Simulation summary

Task: estimate the PBEsol result for GaAlP2 [P3m1].
Answer: formation energy -0.48 eV/atom